First-principles data

Calculations on Zr3AlN (Cmcm) with DFT-r2SCAN yield a resistivity ρa at T = 300 K of 16 μΩ-cm, a 300 K resistivity in the b direction of 120 μΩ-cm and a resistivity parallel to c at 300 K of 44 μΩ-cm.

Calculations on Ru₇Ta (P-6m2) with DFT-r2SCAN yield a resistivity ρa at T = 300 K of 28 μΩ-cm and a resistivity parallel to c at 300 K of 18 μΩ-cm.

Calculations on CaLaSn2 (Amm2) with PBEsol + spin-orbit coupling yield a resistivity ρa at T = 300 K of 38 μΩ-cm, a 300 K resistivity in the b direction of 190 μΩ-cm and a resistivity parallel to c at 300 K of 100 μΩ-cm.

Experiment gives Ta2C (hexagonal L'3 type, P63/mmc) a resistivity of 80 μΩ cm. Calculations on Ta2C (Pnnm) with DFT-r2SCAN yield a resistivity ρa at T = 300 K of 21 μΩ-cm, a 300 K resistivity in the b direction of 20 μΩ-cm and a resistivity parallel to c at 300 K of 22 μΩ-cm.